{"compound": "monoclinic CdZnCl2Br2", "space_group": "Cm", "system": "nanosheet, 2 ML", "method": "SCAN", "mean electron mass [electron masses]": 0.36}
{"compound": "In3AsSb2", "space_group": "P3m1", "method": "PBEsol", "lattice constant a [Å]": 4.512, "lattice constant c [Å]": 11.05}
{"compound": "InBAs2", "space_group": "P-4m2", "method": "PBE", "volume [Å³ per atom]": 21}
{"compound": "NaCl-type thorium monoantimonide", "method": "PBEsol", "energy of formation [eV per atom]": -0.9}
{"compound": "CaAlSi", "system": "(11-20)-oriented slab, ~10 Å thick, indexed on the ordered crystal's axes, outermost Ca replaced by Ba", "method": "PBE", "theoretical band gap [eV]": 0.0}
{"compound": "hexagonal tin", "space_group": "P63/mmc", "system": "(0001) slab, film thickness: 15.1 Å, termination: H", "method": "PBE", "work function [eV]": 4.6}
{"compound": "ThCr2Si2-type YIr2Si2", "system": "Sn(Si), site fraction 1/10", "method": "r2SCAN", "lattice constant a [Å]": 4.089, "lattice constant c [Å]": 10.07, "mean distance from the doped site to its 5 nearest neighbours [Å]": 2.593, "change in volume per atom [%]": 2.735}
{"compound": "tetragonal TaSiAs", "space_group": "P4/nmm", "method": "PET-OMAD-S (machine-learned potential)", "energy of formation [eV per atom]": -0.6}
{"compound": "hexagonal gallium telluride", "system": "nanosheet, 1 layer thick", "method": "rev-vdW-DF2", "electron affinity [eV]": 4.0}
{"compound": "titanium hydride", "system": "(101)-oriented slab, thickness ≈ 8 Å, Cl substituted for the outermost H", "method": "LDA (VWN)", "density of states within about 0.2 eV of the Fermi level [states/eV per atom]": 0.413}
{"compound": "tetragonal KNaH2", "space_group": "P4/mmm", "method": "GW (G₀W₀@PBE)", "theoretical band gap [eV]": 4.7}
{"compound": "wurtzite zinc selenide", "system": "(10-10) slab, 6.9 Å thick film", "experiment": "bulk ZnSe (wurtzite, P63mc): band gap = 2.83 eV", "method": "HSE06@PBE", "theoretical band gap [eV]": 2.9}
{"compound": "NbTeSe", "system": "sheet", "method": "LDA", "remark": "doubtful", "density of states within about 0.4 eV of the Fermi level [states/eV per atom]": 0.642}
{"compound": "Pd8PI", "space_group": "P-4", "system": "As substituting for P, 1 in 4", "method": "r2SCAN", "density of states within about 0.4 eV of the Fermi level [states/eV per atom]": 0.486}
{"compound": "2H-SiGe", "system": "(11-20) slab, film thickness: 7.8 Å, termination: H", "method": "LDA", "ionization potential [eV]": 4.9}
{"compound": "trigonal Cd2ZnS2Se", "space_group": "P3m1", "system": "(11-20) slab, 8.3 Å thick film", "method": "PBE", "mean distance to the nearest neighbour [Å]": 2.433, "distance between the film's outermost nuclei [Å]": 6.657, "shortest distance between two atoms [Å]": 2.281}